DFT results

[HSE06 ΔSCF on r²SCAN+rVV10 geometries] bare amorphous InGaZnO4 substrate, F atom (bonded to Zn and In of the surface) of reacted HF (split into F (on In and Zn) and H (on O)), θ = 0.86 nm⁻² (remark: its lab check passed, but had no case like this; one small patch, and a learned potential made the glass; other products may be lower): core-level F 1s binding energy (from the vacuum level of the adsorbate-free surface, calibrated to one measured line) = 690.72 eV